orthorhombic RbOCN (space group Pbcm), (112) surface by r2SCAN+rVV10 -> surface energy 0.27 J/m²
scheelite VLuO₄, (213) surface by r2SCAN meta-GGA -> surface energy 1.10 J/m²
hexagonal Ru₂B₃ (space group P6₃/mmc), (101̄2) surface by r2SCAN meta-GGA -> surface energy 2.90 J/m²
monoclinic HfTh₂O₆ (space group P2/c), (111̄) surface by r2SCAN meta-GGA -> surface energy 1.29 J/m²
BaRu2O6 (space group P-31m), (10-12) surface by r2SCAN meta-GGA -> surface energy 0.77 J/m²
orthorhombic RuHoB₂ (space group Pnma), (011) surface by r2SCAN meta-GGA -> surface energy 2.21 J/m²
tetragonal BeFe₅B₂ (space group I4/mcm), (100) surface by r2SCAN meta-GGA -> surface energy 2.95 J/m²
orthorhombic Fe₂GeO₅ (space group Pmc2₁), (010) surface by r2SCAN meta-GGA -> surface energy 0.72 J/m²
orthorhombic BiCdNa₃O (space group Cmcm), (110) surface by r2SCAN+rVV10 -> surface energy 0.48 J/m²
tetragonal Co₃Si₅ (space group I4/m), (321) surface by r2SCAN meta-GGA -> surface energy 1.90 J/m²
LaMoN3 (space group R-3), (10-11) surface by r2SCAN meta-GGA -> surface energy 0.69 J/m²
hexagonal InPtTb (space group P6̄2m), (303̄2) surface by r2SCAN meta-GGA -> surface energy 1.22 J/m²
trigonal Be₄As₂S (space group P3m1), (011̄3) surface by r2SCAN+rVV10 -> surface energy 0.74 J/m²
orthorhombic TaLaON₂ (space group Ima2), (211) surface by r2SCAN+rVV10 -> surface energy 1.74 J/m²
tetragonal GaFeHfH (space group P4/nmm), (001) surface by DFT (PBEsol) -> surface energy 1.74 J/m²
tetragonal SnCd₂Sc (space group P4/mmm), (001) surface by r2SCAN+rVV10 -> surface energy 0.97 J/m²
tetragonal Al₂CoMn (space group P4/mmm), (103) surface by r2SCAN meta-GGA -> surface energy 1.99 J/m²
monoclinic Cu₄RbCsF₁₂ (space group P2₁), (011) surface by r2SCAN+rVV10 (remark: may be polar) -> surface energy 0.54 J/m²
triclinic CoKO₂ (space group P1), (101) surface by r2SCAN meta-GGA (remark: may be polar) -> surface energy 0.36 J/m²
Co4Pd4Zn (space group I4/mmm), (100) surface by r2SCAN meta-GGA -> surface energy 1.73 J/m²
Co5AlSi2 (space group R-3m), (01-15) surface by r2SCAN meta-GGA -> surface energy 2.27 J/m²
hexagonal AlTi₄C₃ (space group P6₃/mmc), (101̄2) surface by r2SCAN meta-GGA -> surface energy 2.35 J/m²
V9TlSn2 (space group P-3c1), (11-21) surface by r2SCAN meta-GGA -> surface energy 1.99 J/m²
orthorhombic VSI (space group Pnma), (301) surface by r2SCAN+rVV10 -> surface energy 0.29 J/m²
rhombohedral IrScBiO₆ (space group R3), (011̄5) surface by r2SCAN meta-GGA -> surface energy 0.83 J/m²
triclinic Cs₈CrO₅N₉F (space group P1), (011) surface, without spin polarization by r2SCAN+rVV10 (remark: perhaps lowered by a distortion) -> surface energy 0.25 J/m²
rhombohedral GaCaBr₃ (space group R3̄c), (123̄2) surface by r2SCAN meta-GGA (remark: perhaps lowered by a distortion) -> surface energy 0.15 J/m²
tetragonal Be₄CrH₄ (space group I4/mmm), (100) surface, without spin polarization by DFT (PBEsol) -> surface energy 0.38 J/m²
monoclinic MnNiBi₂Sr₂Ge₂O₁₂ (space group Cc), (001) surface by r2SCAN meta-GGA (remark: may be polar) -> surface energy 0.94 J/m²
tetragonal Cd₃BeAu₄ (space group I4/mmm), (110) surface by r2SCAN+rVV10 -> surface energy 0.64 J/m²
I2O5 (space group P21/c), (001) surface by r2SCAN meta-GGA -> surface energy 0.22 J/m²
orthorhombic AgSbTe (space group Pnma), (010) surface by r2SCAN+rVV10 (remark: perhaps lowered by a distortion) -> surface energy 0.42 J/m²